{"compound": "In4AlP5", "space_group": "I-4", "method": "PBE+D3(BJ)", "m_e* [m_e]": 0.07}
{"compound": "Ti2TaVO8", "space_group": "P1", "method": "LDA+U", "maximum atom-resolved spin moment [Bohr magnetons]": 1.797}
{"compound": "NiIBr", "space_group": "#160", "method": "LDA", "maximum atom-resolved spin moment [Bohr magnetons]": 1.239}
{"compound": "HfWC", "space_group": "#156", "system": "(11-20) surface plane, 4.6 Å slab", "method": "PBEsol", "electronic DOS in a window of about ±0.2 eV centered on the Fermi energy [states/eV per atom]": 0.586}
{"compound": "TiSi2C3", "space_group": "#186", "system": "nitrogen atom occupying a carbon lattice site (next to 1 Si and 3 Ti), x_N = 5.56%", "method": "r2SCAN", "remark": "doubtful: the moment doesn't fit the electron count, so bands are partly filled on this k-mesh", "total spin magnetic moment of the cell [Bohr magnetons]": 0.752, "maximum atom-resolved spin moment [Bohr magnetons]": 0.164}
{"compound": "Mo3VS8", "space_group": "#44", "system": "tungsten atom occupying a molybdenum lattice site (site 2 of 2), on 1 of 6 sublattice sites", "method": "PBE+D3(BJ)", "electronic DOS in a window of about ±0.4 eV centered on the Fermi energy [states/eV per atom]": 0.239}
{"compound": "TiRe", "space_group": "#65", "method": "PBE", "unit cell dimension a [Å]": 3.103, "b [Å]": 4.554, "unit cell dimension c [Å]": 4.317, "ρ [g/cc]": 12.74, "average nearest-neighbor distance [Å]": 2.658, "min. internuclear distance [Å]": 2.658}
{"compound": "BiSb3Se2Te4", "system": "Pb substituting for Sb (site 1 of 3) in a sheet, 1 in 6", "method": "PBEsol", "unit cell dimension a [Å]": 4.178, "b [Å]": 7.273, "vertical height h between the lowest and highest atoms [Å]": 7.119, "mean distance between the dopant and its 6 nearest neighbours [Å]": 3.051, "ΔA_atom/A_atom [%]": 0.644}
{"compound": "ordered In0.75Ga0.25Se0.75S0.25", "space_group": "#156", "system": "silicon atom occupying an indium lattice site (site 2 of 3), on 1 of 12 sublattice sites", "method": "PBE+D3(BJ)", "substitutional energy [eV]": 1.47}
{"compound": "TiMoN", "space_group": "#119", "method": "MACE-MPA-0 (machine-learned potential)", "ΔE_f [eV per atom]": -0.86}
{"compound": "RhPt", "space_group": "R-3m", "method": "PBEsol", "V/N [Å³ per atom]": 14.3}
{"compound": "Sb2Te3", "space_group": "#71", "system": "(100) surface plane, 8.6 Å slab", "lab value": "bulk Sb2Te3 (R-3m): band gap 0.3 eV (300 K)", "method": "r2SCAN", "theoretical energy gap [eV]": 0.00}